Relaxed structures from a DFT study of interstitial H in amorphous Sn-Zn oxide (Sn:Zn = 2:1)

They can include metastable forms and reference structures, such as a clean host or a free molecule. Learned potentials proposed many of the starting structures, and made any amorphous part.

A periodic cell (HO95Sn38Zn19, charge +1), relaxed in r2SCAN:
153
Lattice="12.3773 0 0 0 12.3773 0 0 0 12.3773" pbc="T T T"
Sn 7.589 9.48 0.114
Sn 8.93 0.196 0.241
Sn 1.123 2.147 0.688
O 2.964 4.925 0.726
O 5.604 9.378 0.668
O 1.347 0.144 0.774
O 0.42 4.073 0.794
O 8.073 4.654 0.895
O 10.574 8.27 0.904
O 8.972 2.122 1.006
O 10.668 5.64 0.991
Zn 12.153 6.94 0.958
O 7.461 11.389 1.049
Sn 10.609 3.583 1.119
Sn 1.206 10.52 1.096
Sn 8.954 6.585 1.165
O 1.052 8.556 1.257
O 5.22 3.596 1.432
O 3.477 7.515 1.54
O 3.928 0.261 1.559
O 10.119 11.673 1.591
O 11.704 1.875 1.66
Sn 4.682 5.827 1.651
O 8.386 9.1 1.938
Zn 4.144 2.143 2.164
O 2.225 2.604 2.321
O 6.055 7.135 2.344
Zn 7.056 3.89 2.356
Sn 1.789 4.564 2.43
Zn 4.888 8.812 2.384
O 0.987 6.364 2.505
Sn 10.408 9.537 2.495
O 2.516 10.228 2.663
O 12.146 10.67 2.661
Sn 11.482 0.253 2.756
Sn 2.067 8.06 3.006
Sn 7.383 10.56 3.019
O 10.421 3.921 3.106
O 8.723 6.437 3.142
O 3.599 5.112 3.293
O 5.39 10.563 3.264
Sn 3.794 11.729 3.358
H 8.464 0.402 3.565
O 7.799 2.689 3.646
O 7.529 0.074 3.673
O 11.108 8.115 3.691
O 4.748 1.199 3.772
O 6.206 4.918 3.81
O 0.612 0.6 4.012
O 9.999 0.834 3.981
O 9.315 10.39 4.016
Zn 10.237 5.689 4.133
Sn 6.961 6.805 4.116
O 3.809 8.219 4.062
O 0.898 4.175 4.203
O 7.11 8.902 4.279
Sn 6.494 1.554 4.644
Sn 9.687 2.736 4.552
O 1.371 7.726 4.945
Sn 4.491 4.613 5.064
O 2.876 11.526 5.153
Zn 1.057 5.737 5.428
Zn 9.818 11.713 5.392
Sn 1.201 2.882 5.629
O 9.323 4.426 5.582
O 11.496 6.107 5.563
O 5.402 6.511 5.571
Sn 11.754 8.147 5.576
Sn 0.867 11.836 5.633
O 3.3 2.958 5.659
O 5.835 3.198 5.808
O 11.395 2.699 5.881
O 2.965 5.703 5.923
O 7.925 7.025 5.943
Sn 3.545 7.608 5.923
Sn 8.204 9.192 5.927
O 0.113 9.997 6.023
O 8.298 1.843 6.096
O 5.819 0.534 6.232
Zn 7.649 3.875 6.331
O 8.178 11.203 6.298
O 11.312 12.286 6.399
O 10.025 8.747 6.502
O 1.332 1.21 6.586
Zn 10.967 4.741 6.975
O 6.5 8.943 7.031
Zn 3.55 10.999 6.999
O 0.991 4.295 7.078
O 2.974 9.129 7.065
Sn 4.51 2.151 7.269
Sn 7.466 0.436 7.418
Sn 6.433 6.773 7.406
Sn 10.907 1.529 7.535
O 12.219 7.94 7.651
O 1.522 11.355 7.654
O 7.274 4.971 7.842
O 4.459 7.116 7.822
O 3.805 0.326 7.886
O 4.527 4.174 7.949
Sn 0.341 9.819 8.166
O 9.331 0.494 8.304
O 10.396 3.282 8.434
Zn 10.012 7.977 8.411
Sn 1.916 0.779 8.547
O 6.273 1.872 8.476
Sn 2.494 4.555 8.547
O 10.508 6.032 8.49
O 2.765 2.542 8.603
O 2.001 6.545 8.729
O 8.766 9.51 8.745
O 12.29 1.174 8.949
Sn 6.698 9.528 8.916
Zn 9.104 4.874 9.047
Sn 3.243 8.251 8.993
Zn 6.17 3.845 9.145
O 7.19 11.611 9.051
O 4.629 9.826 9.171
O 6.858 7.429 9.273
O 11.412 10.913 9.294
Sn 0.075 6.738 9.543
O 1.492 9.053 9.574
Sn 9.355 11.255 9.588
O 0.431 4.695 9.821
O 11.077 8.076 10.094
Zn 11.527 3.231 10.158
Zn 6.107 0.843 10.281
O 7.739 4.634 10.362
O 1.861 12.344 10.392
O 3.095 4.614 10.482
O 6.596 9.777 10.836
Sn 12.198 12.344 10.774
O 3.788 8.079 10.948
O 10.194 0.251 10.955
O 5.836 2.92 10.956
Zn 6.75 6.388 10.956
O 4.833 12.004 11.09
O 7.754 1.207 11.273
Sn 4.633 9.909 11.335
O 0.076 1.901 11.388
O 10.096 3.569 11.509
O 9.168 10.368 11.488
Zn 1.451 4.943 11.562
O 0.804 6.787 11.564
Zn 10.931 9.257 11.562
Sn 8.055 3.19 11.752
Sn 4.323 3.842 11.853
Sn 3.187 0.141 12.046
O 12.224 10.68 11.967
O 3.019 2.174 12.066
O 5.364 5.645 12.106
O 7.955 7.477 12.103
Zn 2.411 7.69 12.223
O 2.887 10.491 12.222

A periodic cell (HO95Sn38Zn19, charge +1), relaxed in HSE06:
153
Lattice="12.3773 0 0 0 12.3773 0 0 0 12.3773" pbc="T T T"
Sn 7.61 9.487 0.104
Sn 8.931 0.245 0.241
Sn 1.122 2.127 0.692
O 2.965 4.912 0.739
O 5.626 9.38 0.656
O 1.357 0.134 0.761
O 0.428 4.054 0.81
O 8.039 4.675 0.908
O 10.57 8.254 0.908
O 8.993 2.151 1.017
O 10.662 5.627 1.045
Zn 12.159 6.928 0.975
O 7.5 11.395 1.025
Sn 1.207 10.517 1.084
Sn 10.642 3.575 1.151
Sn 8.957 6.575 1.181
O 1.061 8.555 1.261
O 5.218 3.602 1.443
O 3.479 7.512 1.536
O 10.131 11.71 1.537
O 3.92 0.25 1.556
Sn 4.663 5.832 1.636
O 11.719 1.872 1.676
O 8.389 9.115 1.927
Zn 4.145 2.129 2.169
O 2.224 2.598 2.312
Zn 7.043 3.901 2.394
Sn 1.809 4.546 2.442
O 6.032 7.1 2.381
Zn 4.905 8.802 2.369
O 1.029 6.351 2.51
Sn 10.412 9.525 2.482
O 2.519 10.224 2.645
O 12.123 10.664 2.595
Sn 11.451 0.242 2.744
Sn 2.076 8.067 2.997
Sn 7.411 10.567 3.013
O 10.409 3.9 3.128
O 8.711 6.452 3.15
O 5.417 10.556 3.244
O 3.633 5.078 3.284
Sn 3.809 11.708 3.337
H 8.453 0.41 3.57
O 7.524 0.077 3.665
O 7.784 2.68 3.678
O 11.108 8.133 3.689
O 4.761 1.17 3.768
O 6.252 4.917 3.902
O 9.341 10.445 3.945
O 0.577 0.534 3.981
O 9.992 0.849 3.976
Zn 10.222 5.674 4.141
Sn 6.962 6.817 4.139
O 3.801 8.225 4.058
O 0.926 4.16 4.216
O 7.162 8.911 4.287
Sn 9.677 2.727 4.574
Sn 6.487 1.535 4.66
O 1.359 7.756 4.919
Sn 4.496 4.626 5.071
O 2.86 11.536 5.111
Zn 1.057 5.77 5.383
Zn 9.812 11.712 5.385
O 9.319 4.415 5.592
O 11.497 6.125 5.551
O 5.393 6.534 5.584
Sn 11.754 8.162 5.561
Sn 0.852 11.848 5.619
Sn 1.218 2.928 5.688
O 3.3 2.985 5.677
O 5.805 3.179 5.821
O 11.391 2.713 5.914
O 2.969 5.732 5.878
Sn 3.559 7.619 5.914
O 7.894 7.034 5.974
Sn 8.18 9.188 5.976
O 0.106 10.01 6.019
O 8.292 1.834 6.109
O 5.835 0.52 6.242
Zn 7.619 3.889 6.305
O 8.174 11.194 6.289
O 11.306 12.305 6.387
O 10.015 8.741 6.463
O 1.323 1.219 6.561
Zn 3.541 11.028 6.937
Zn 10.979 4.739 6.968
O 3.018 9.137 7.049
O 1.004 4.341 7.096
O 6.481 8.946 7.052
Sn 4.496 2.171 7.279
Sn 7.466 0.429 7.427
Sn 6.411 6.775 7.425
Sn 10.899 1.521 7.543
O 12.214 7.957 7.636
O 1.514 11.365 7.625
O 7.248 4.971 7.841
O 4.443 7.112 7.827
O 3.781 0.354 7.852
O 4.498 4.167 7.979
Sn 0.347 9.826 8.147
O 9.335 0.469 8.295
Zn 10.047 7.971 8.384
Sn 1.903 0.775 8.532
O 6.255 1.858 8.475
O 10.39 3.257 8.459
O 10.524 6.015 8.487
O 2.715 2.547 8.573
Sn 2.481 4.555 8.586
O 8.761 9.497 8.7
O 2 6.547 8.761
O 12.284 1.155 8.943
Sn 6.701 9.521 8.93
Zn 9.102 4.853 9.024
Sn 3.252 8.268 8.986
O 7.217 11.597 9.05
Zn 6.166 3.832 9.153
O 4.648 9.817 9.191
O 6.84 7.428 9.279
O 11.413 10.904 9.275
Sn 0.076 6.718 9.541
O 1.519 9.088 9.531
Sn 9.357 11.225 9.574
O 0.43 4.693 9.828
O 11.106 8.061 10.077
Zn 11.523 3.223 10.174
Zn 6.103 0.884 10.316
O 7.752 4.627 10.369
O 1.852 12.363 10.38
O 3.078 4.58 10.506
O 6.603 9.779 10.84
Sn 12.19 12.331 10.763
O 3.776 8.102 10.941
O 10.175 0.207 10.951
O 5.811 2.934 10.955
Zn 6.759 6.385 10.977
O 4.829 12.008 11.095
O 7.759 1.271 11.301
Sn 4.643 9.912 11.338
O 0.056 1.872 11.403
O 9.181 10.293 11.433
O 10.116 3.593 11.552
Zn 1.443 4.941 11.579
O 0.797 6.781 11.566
Zn 10.938 9.241 11.554
Sn 8.09 3.232 11.78
Sn 4.316 3.834 11.871
O 12.247 10.672 11.941
Sn 3.181 0.135 12.04
O 3.014 2.163 12.079
O 5.342 5.641 12.108
O 7.954 7.47 12.139
Zn 2.403 7.702 12.213
O 2.895 10.494 12.215

A periodic cell (HO95Sn38Zn19, charge -1), relaxed in r2SCAN:
153
Lattice="12.3773 0 0 0 12.3773 0 0 0 12.3773" pbc="T T T"
Sn 7.526 9.52 0.167
Sn 8.829 0.11 0.311
Sn 1.102 2.167 0.649
O 5.532 9.399 0.646
O 1.256 0.144 0.737
O 3.019 4.889 0.747
O 8.575 2.046 0.779
O 0.443 4.11 0.795
O 8.271 4.637 0.869
Zn 12.202 6.984 0.942
O 10.73 5.741 0.976
O 10.569 8.279 0.976
Sn 10.657 3.729 1.11
Sn 8.993 6.644 1.149
Sn 1.183 10.487 1.083
O 1.089 8.517 1.242
O 7.335 11.391 1.176
O 5.25 3.48 1.427
O 11.612 1.888 1.521
O 3.812 0.204 1.561
O 3.492 7.452 1.587
O 10.037 11.661 1.693
Sn 4.782 5.782 1.761
O 8.345 9.147 1.997
Zn 4.068 2.095 2.094
Zn 7.145 3.79 2.223
O 2.162 2.583 2.312
O 6.078 7.263 2.306
Sn 1.797 4.56 2.421
Zn 4.853 8.845 2.369
O 0.983 6.356 2.538
Sn 10.346 9.543 2.555
O 12.112 10.635 2.623
Sn 11.508 0.265 2.671
O 2.47 10.18 2.663
Sn 2.071 8.042 3.024
O 10.439 3.989 3.081
O 8.73 6.465 3.111
Sn 7.308 10.637 3.105
O 3.57 5.077 3.311
O 5.284 10.57 3.277
Sn 3.681 11.711 3.38
O 6.118 5.001 3.51
O 4.625 1.199 3.747
O 7.809 2.738 3.705
O 11.027 8.107 3.784
O 0.651 0.52 3.923
O 10.146 0.977 3.908
O 7.566 12.369 3.957
Sn 6.965 6.853 4.054
O 3.821 8.192 4.077
O 9.303 10.312 4.141
O 0.922 4.187 4.212
Zn 10.224 5.787 4.165
O 7.041 8.946 4.31
Sn 6.433 1.501 4.464
Sn 9.743 2.787 4.541
O 1.346 7.767 4.952
Sn 4.498 4.608 5.05
O 2.763 11.49 5.16
Zn 9.555 11.985 5.175
Zn 1.076 5.782 5.397
O 9.328 4.477 5.543
O 5.455 6.44 5.535
O 11.516 6.116 5.6
Sn 0.723 11.864 5.636
Sn 1.19 2.943 5.688
O 3.313 2.98 5.682
O 5.896 3.238 5.687
Sn 11.732 8.159 5.656
O 7.967 7.018 5.845
O 11.425 2.795 5.918
O 2.982 5.728 5.906
Sn 3.585 7.617 5.94
Sn 8.282 9.239 5.864
O 0.015 10.024 6.089
O 5.832 0.682 6.182
O 8.654 1.868 6.284
Zn 7.689 3.827 6.307
O 11.168 12.363 6.324
O 8.229 11.204 6.37
O 1.335 1.216 6.524
O 9.994 8.67 6.65
Zn 10.983 4.756 6.993
O 6.593 8.908 7
Zn 3.451 11.018 6.998
O 1.029 4.364 7.104
O 2.965 9.131 7.061
Sn 4.534 2.148 7.247
Sn 7.458 0.427 7.372
Sn 6.506 6.794 7.359
Sn 10.687 1.554 7.501
O 12.291 7.954 7.689
O 1.438 11.384 7.658
O 3.74 0.355 7.839
O 7.309 4.966 7.798
O 4.514 7.152 7.785
O 4.553 4.162 7.942
Sn 0.272 9.859 8.25
O 6.279 1.921 8.436
O 10.367 3.353 8.441
O 9.21 0.49 8.467
Sn 1.835 0.827 8.506
O 10.533 6.088 8.524
O 2.737 2.558 8.602
Sn 2.53 4.563 8.575
Zn 9.929 8.081 8.564
O 2.046 6.551 8.745
O 6.668 11.598 8.721
O 12.194 1.224 8.884
Sn 6.663 9.581 8.871
O 8.728 9.684 8.921
Zn 9.075 4.945 9
Sn 3.232 8.251 8.986
Zn 6.223 3.84 9.149
O 6.894 7.468 9.229
O 4.576 9.801 9.174
O 11.365 10.966 9.372
Sn 0.08 6.744 9.527
O 1.501 9.082 9.59
O 0.507 4.703 9.812
Sn 9.236 11.391 9.875
Zn 11.588 3.218 10.091
O 11.11 8.107 10.128
Zn 6.133 0.667 10.152
H 8.367 2.289 10.151
O 1.848 12.335 10.339
O 7.721 4.883 10.364
O 3.2 4.611 10.497
O 6.583 9.739 10.823
Sn 12.21 12.351 10.783
O 3.805 8.043 10.941
O 7.782 0.023 10.971
O 5.938 2.866 10.971
Zn 6.719 6.494 10.963
O 4.779 11.99 11.087
O 10.293 0.3 11.172
O 0.222 1.944 11.276
Sn 4.611 9.909 11.302
Sn 8.183 3.28 11.543
O 10.255 3.628 11.545
O 0.847 6.782 11.545
Zn 1.541 4.959 11.556
Zn 10.919 9.252 11.622
O 9.227 10.293 11.689
Sn 4.42 3.811 11.881
Sn 3.136 0.124 12.02
O 12.244 10.646 11.956
O 3.051 2.161 12.093
O 7.935 7.529 12.135
O 5.449 5.611 12.205
O 2.846 10.475 12.203
Zn 2.478 7.641 12.253

A periodic cell (HO95Sn38Zn19, charge -1), relaxed in HSE06:
153
Lattice="12.3773 0 0 0 12.3773 0 0 0 12.3773" pbc="T T T"
Sn 7.532 9.517 0.162
Sn 8.808 0.112 0.291
O 5.542 9.383 0.627
O 1.27 0.133 0.716
Sn 1.111 2.146 0.654
O 8.509 2.021 0.768
O 0.452 4.089 0.812
O 3.015 4.879 0.757
O 8.246 4.646 0.877
O 10.732 5.731 1.001
Zn 12.204 6.984 0.955
O 10.554 8.265 0.985
Sn 10.711 3.729 1.135
Sn 1.182 10.485 1.076
Sn 8.995 6.619 1.153
O 7.332 11.381 1.157
O 1.089 8.52 1.255
O 5.241 3.496 1.438
O 11.626 1.88 1.534
O 3.802 0.196 1.558
O 3.485 7.445 1.593
O 9.999 11.684 1.683
Sn 4.769 5.781 1.757
O 8.338 9.168 1.995
Zn 4.068 2.086 2.091
Zn 7.141 3.791 2.249
O 2.159 2.579 2.306
O 6.054 7.243 2.325
Sn 1.812 4.548 2.431
Zn 4.852 8.838 2.353
O 1.011 6.343 2.542
Sn 10.329 9.535 2.552
O 12.072 10.633 2.558
Sn 11.466 0.255 2.662
O 2.457 10.183 2.656
Sn 2.071 8.047 3.022
O 10.418 3.969 3.087
O 8.718 6.479 3.107
Sn 7.308 10.643 3.09
O 3.589 5.052 3.301
O 5.287 10.565 3.255
Sn 3.686 11.698 3.361
O 6.126 5.007 3.545
O 4.638 1.18 3.737
O 7.799 2.732 3.742
O 11.011 8.132 3.792
O 0.61 0.455 3.894
O 10.142 0.986 3.918
O 7.541 12.363 3.947
Sn 6.958 6.858 4.057
O 3.803 8.199 4.08
O 9.296 10.324 4.125
O 0.947 4.174 4.223
Zn 10.195 5.783 4.187
O 7.049 8.952 4.304
Sn 6.427 1.491 4.468
Sn 9.744 2.781 4.564
O 1.317 7.794 4.925
Sn 4.504 4.622 5.045
O 2.754 11.511 5.126
Zn 9.56 11.984 5.184
Zn 1.074 5.813 5.353
O 5.453 6.453 5.542
O 9.329 4.466 5.551
O 11.514 6.137 5.595
Sn 11.727 8.177 5.649
Sn 0.713 11.878 5.625
Sn 1.209 2.983 5.736
O 3.32 3.006 5.698
O 5.875 3.247 5.697
O 7.946 7.019 5.838
O 11.431 2.808 5.942
O 2.987 5.755 5.864
Sn 3.617 7.62 5.936
Sn 8.274 9.25 5.854
O 0.013 10.039 6.09
O 5.853 0.708 6.192
O 11.173 0.007 6.323
O 8.672 1.863 6.303
Zn 7.675 3.833 6.303
O 8.222 11.205 6.361
O 1.328 1.228 6.499
O 9.979 8.668 6.623
Zn 3.446 11.043 6.949
Zn 11.014 4.758 6.999
O 6.617 8.905 7.012
O 3.008 9.132 7.045
O 1.043 4.408 7.116
Sn 4.536 2.172 7.251
Sn 7.467 0.424 7.376
Sn 6.512 6.801 7.363
Sn 10.688 1.555 7.511
O 1.445 11.398 7.629
O 12.27 7.979 7.692
O 3.729 0.388 7.811
O 7.3 4.974 7.801
O 4.519 7.151 7.782
O 4.533 4.15 7.983
Sn 0.293 9.873 8.232
O 6.272 1.912 8.442
O 9.218 0.471 8.461
Sn 1.83 0.829 8.488
O 10.376 3.335 8.463
O 10.559 6.078 8.527
Zn 9.971 8.091 8.544
O 2.687 2.57 8.569
Sn 2.522 4.564 8.607
O 6.653 11.584 8.689
O 2.048 6.554 8.769
O 12.199 1.208 8.879
Sn 6.682 9.576 8.879
O 8.74 9.694 8.922
Zn 9.087 4.936 8.998
Sn 3.245 8.257 8.974
Zn 6.231 3.829 9.166
O 6.894 7.47 9.226
O 4.603 9.778 9.183
O 11.389 10.959 9.362
Sn 0.083 6.738 9.528
O 1.531 9.108 9.547
O 0.501 4.712 9.822
Sn 9.265 11.382 9.874
Zn 6.135 0.616 10.129
Zn 11.582 3.216 10.117
O 11.125 8.088 10.135
H 8.365 2.303 10.182
O 1.852 12.354 10.326
O 7.75 4.887 10.377
O 3.184 4.579 10.517
O 6.59 9.738 10.824
Sn 12.222 12.344 10.774
O 7.801 0.006 10.941
O 3.789 8.057 10.931
O 5.94 2.907 10.992
Zn 6.739 6.487 10.975
O 4.769 11.973 11.086
O 10.305 0.269 11.172
O 0.217 1.928 11.292
Sn 4.617 9.899 11.297
O 0.845 6.783 11.548
Sn 8.18 3.292 11.573
O 10.253 3.605 11.601
Zn 1.537 4.962 11.569
Zn 10.922 9.246 11.627
O 9.226 10.278 11.681
Sn 4.418 3.815 11.897
O 12.264 10.643 11.938
Sn 3.135 0.114 12.016
O 3.057 2.146 12.107
O 5.424 5.619 12.211
O 7.936 7.524 12.168
O 2.853 10.472 12.203
Zn 2.474 7.65 12.252

A periodic cell (O95Sn38Zn19), relaxed in r2SCAN:
152
Lattice="12.3773 0 0 0 12.3773 0 0 0 12.3773" pbc="T T T"
Sn 7.52 9.484 0.156
Sn 8.805 0.089 0.297
Sn 1.114 2.155 0.638
O 5.533 9.325 0.625
O 1.25 0.133 0.711
O 3.011 4.869 0.73
O 8.37 1.987 0.816
O 0.434 4.101 0.782
O 10.677 5.72 0.833
Zn 12.187 6.957 0.92
O 8.138 4.711 0.955
O 10.562 8.261 0.978
Sn 10.721 3.729 1.091
Sn 1.176 10.471 1.083
O 7.318 11.352 1.148
Sn 8.983 6.684 1.175
O 1.072 8.502 1.243
O 5.242 3.501 1.444
O 11.612 1.878 1.51
O 3.799 0.202 1.567
O 3.479 7.438 1.571
Sn 4.755 5.775 1.728
O 10.011 11.667 1.697
O 8.342 9.106 1.985
Zn 4.075 2.085 2.11
O 2.163 2.58 2.297
Zn 7.114 3.818 2.349
O 6.078 7.211 2.298
Sn 1.799 4.554 2.426
Zn 4.848 8.815 2.362
O 0.961 6.337 2.519
Sn 10.346 9.528 2.56
O 12.097 10.627 2.611
Sn 11.5 0.255 2.666
O 2.457 10.166 2.663
O 10.425 4.001 3.05
Sn 2.059 8.025 3.019
O 8.73 6.464 3.129
Sn 7.302 10.618 3.09
O 5.28 10.549 3.244
O 3.573 5.075 3.304
Sn 3.677 11.69 3.377
O 6.113 4.989 3.599
O 4.631 1.181 3.753
O 7.817 2.724 3.751
O 11.028 8.093 3.788
O 0.655 0.497 3.905
O 10.149 0.981 3.903
O 7.567 12.349 3.94
Sn 6.956 6.85 4.068
O 3.816 8.168 4.063
O 9.291 10.298 4.128
O 0.926 4.175 4.215
Zn 10.216 5.8 4.193
O 7.031 8.937 4.31
Sn 6.438 1.471 4.475
Sn 9.767 2.791 4.538
O 1.349 7.748 4.947
Sn 4.509 4.601 5.053
O 2.77 11.476 5.159
Zn 9.553 11.978 5.158
Zn 1.084 5.772 5.4
O 9.343 4.472 5.544
O 11.527 6.108 5.609
O 5.449 6.457 5.552
Sn 0.729 11.849 5.627
Sn 1.206 2.937 5.695
O 3.321 2.974 5.683
O 5.893 3.211 5.711
Sn 11.74 8.15 5.663
O 7.97 7.007 5.846
O 11.436 2.798 5.927
O 2.991 5.711 5.92
Sn 3.597 7.604 5.936
Sn 8.286 9.228 5.861
O 0.028 10.009 6.093
O 5.845 0.661 6.198
O 8.67 1.858 6.287
Zn 7.693 3.819 6.284
O 11.174 12.351 6.305
O 8.243 11.192 6.366
O 1.339 1.202 6.516
O 9.997 8.658 6.648
Zn 11.015 4.739 6.997
O 6.61 8.886 7.017
Zn 3.453 11.002 6.998
O 1.03 4.355 7.115
O 2.977 9.112 7.06
Sn 4.544 2.128 7.242
Sn 7.483 0.418 7.369
Sn 6.512 6.782 7.366
Sn 10.704 1.536 7.489
O 12.29 7.944 7.703
O 1.446 11.374 7.654
O 3.752 0.338 7.847
O 7.336 4.959 7.793
O 4.517 7.125 7.803
O 4.58 4.145 7.953
Sn 0.284 9.85 8.255
O 9.226 0.497 8.465
Sn 1.841 0.816 8.501
O 6.284 1.9 8.468
O 10.353 3.315 8.463
O 10.543 6.064 8.523
O 2.748 2.549 8.575
Sn 2.559 4.555 8.553
Zn 9.942 8.077 8.559
O 6.693 11.577 8.709
O 2.038 6.523 8.768
O 12.202 1.212 8.883
Sn 6.681 9.562 8.882
O 8.741 9.68 8.934
Zn 9.102 4.895 8.974
Sn 3.233 8.228 8.985
Zn 6.242 3.814 9.112
O 4.596 9.77 9.178
O 6.918 7.433 9.25
O 11.371 10.959 9.376
Sn 0.06 6.713 9.533
O 1.521 9.087 9.593
O 0.465 4.68 9.85
Sn 9.255 11.404 9.864
Zn 6.112 0.571 10.113
Zn 11.552 3.188 10.098
O 11.098 8.085 10.138
O 7.745 4.718 10.334
O 1.854 12.339 10.343
O 3.223 4.566 10.483
O 6.596 9.812 10.824
Sn 12.221 12.341 10.79
O 7.842 0.2 10.909
Zn 6.719 6.456 10.945
O 3.806 8.015 10.94
O 6.045 2.83 11.058
O 4.776 11.961 11.094
O 10.31 0.289 11.191
O 0.207 1.955 11.278
Sn 4.608 9.878 11.299
Zn 1.563 4.959 11.534
O 0.845 6.772 11.542
O 10.064 3.45 11.577
Zn 10.903 9.254 11.613
O 9.203 10.32 11.688
Sn 7.99 3.369 11.795
Sn 4.42 3.778 11.883
Sn 3.138 0.098 12.025
O 12.243 10.627 11.954
O 3.075 2.142 12.079
O 7.941 7.501 12.103
O 5.458 5.571 12.166
Zn 2.453 7.663 12.239
O 2.848 10.45 12.21

A periodic cell (HO95Sn38Zn19, charge +1), relaxed in r2SCAN:
153
Lattice="12.3773 0 0 0 12.3773 0 0 0 12.3773" pbc="T T T"
Sn 7.571 9.507 0.117
Sn 8.926 0.214 0.285
O 5.598 9.379 0.635
Sn 1.121 2.145 0.691
O 2.948 4.911 0.727
O 1.312 0.133 0.761
O 0.412 4.07 0.797
O 8.041 4.656 0.886
O 10.663 5.63 0.947
Zn 12.139 6.937 0.947
O 10.529 8.26 0.929
O 8.971 2.146 1.003
Sn 10.614 3.575 1.101
Sn 8.947 6.562 1.133
Sn 1.177 10.504 1.095
O 7.398 11.471 1.073
O 1.031 8.539 1.239
O 5.201 3.588 1.437
O 3.452 7.506 1.517
O 3.878 0.262 1.573
Sn 4.662 5.816 1.634
O 10.082 11.664 1.644
O 11.7 1.862 1.65
O 8.356 9.194 1.956
Zn 4.13 2.137 2.183
O 2.211 2.602 2.328
O 6.037 7.124 2.302
Zn 4.853 8.787 2.334
Zn 7.048 3.85 2.353
Sn 1.779 4.561 2.438
O 0.967 6.357 2.503
Sn 10.369 9.523 2.533
O 2.452 10.216 2.679
O 12.113 10.638 2.659
Sn 11.498 0.241 2.755
Sn 2.042 8.051 2.999
Sn 7.285 10.624 2.995
O 10.387 3.92 3.082
O 8.721 6.471 3.109
O 5.289 10.522 3.171
O 3.597 5.107 3.289
Sn 3.735 11.715 3.366
O 7.769 2.576 3.595
O 11.085 8.092 3.719
O 4.714 1.174 3.788
O 6.222 4.905 3.797
O 0.668 0.532 3.985
O 10.094 0.836 4.022
O 3.792 8.186 4.038
Zn 10.217 5.688 4.127
Sn 6.941 6.804 4.067
O 9.32 10.288 4.147
O 0.897 4.178 4.212
O 7.041 8.909 4.245
O 7.394 12.16 4.186
Sn 9.656 2.702 4.513
Sn 6.476 1.49 4.643
O 1.359 7.717 4.947
Sn 4.499 4.609 5.056
O 2.881 11.5 5.185
Zn 9.874 11.743 5.33
Zn 1.057 5.739 5.441
H 7.672 11.6 5.391
O 9.304 4.408 5.527
Sn 1.201 2.895 5.648
O 11.483 6.097 5.573
O 5.417 6.515 5.553
Sn 11.757 8.136 5.6
Sn 0.873 11.824 5.647
O 3.298 2.964 5.671
O 5.836 3.195 5.792
Sn 8.276 9.125 5.801
O 11.402 2.721 5.882
O 2.978 5.703 5.921
O 7.957 7.005 5.864
Sn 3.553 7.608 5.909
O 0.103 9.99 6.046
O 8.316 1.871 6.133
O 5.815 0.602 6.337
Zn 7.634 3.894 6.297
O 8.134 11.246 6.298
O 11.317 12.274 6.432
O 1.329 1.21 6.584
O 10.034 8.735 6.558
Zn 10.942 4.737 6.962
O 6.612 8.943 7.003
Zn 3.553 11.001 7.046
O 0.999 4.315 7.085
O 2.972 9.127 7.051
Sn 4.504 2.162 7.282
Sn 6.468 6.802 7.375
Sn 7.466 0.578 7.526
Sn 10.912 1.549 7.521
O 12.241 7.936 7.673
O 1.516 11.358 7.669
O 7.29 4.997 7.816
O 4.493 7.144 7.799
O 3.792 0.339 7.92
O 4.532 4.182 7.967
Sn 0.331 9.826 8.191
O 9.348 0.518 8.329
O 10.383 3.301 8.422
O 6.266 1.939 8.547
O 10.501 6.048 8.498
Zn 9.989 7.993 8.458
Sn 1.901 0.791 8.554
O 2.751 2.554 8.599
Sn 2.494 4.564 8.554
O 2.016 6.553 8.737
O 8.793 9.559 8.79
Sn 6.73 9.553 8.892
O 12.281 1.204 8.955
Zn 9.097 4.884 9.043
Sn 3.25 8.256 8.969
O 4.651 9.839 9.129
O 7.2 11.646 9.059
Zn 6.165 3.902 9.155
O 6.885 7.449 9.255
O 11.413 10.938 9.317
Sn 0.068 6.738 9.535
O 1.517 9.077 9.578
Sn 9.357 11.295 9.633
O 0.43 4.7 9.815
Zn 11.524 3.233 10.143
O 11.086 8.095 10.109
Zn 6.083 0.882 10.351
O 7.721 4.652 10.352
O 1.851 12.343 10.396
O 3.088 4.604 10.489
O 6.603 9.8 10.817
Sn 12.198 12.354 10.792
Zn 6.726 6.418 10.948
O 3.8 8.089 10.923
O 10.2 0.273 10.996
O 5.848 2.922 10.994
O 4.814 12.01 11.094
O 7.767 1.206 11.277
Sn 4.633 9.92 11.303
O 0.081 1.917 11.386
O 10.085 3.572 11.489
O 9.154 10.409 11.539
Zn 1.442 4.944 11.563
O 0.801 6.789 11.552
Zn 10.904 9.255 11.592
Sn 8.044 3.2 11.742
Sn 4.311 3.83 11.859
O 12.201 10.675 11.972
Sn 3.164 0.126 12.057
O 3.013 2.162 12.067
O 5.347 5.64 12.09
O 7.938 7.501 12.106
Zn 2.403 7.712 12.191
O 2.882 10.475 12.229
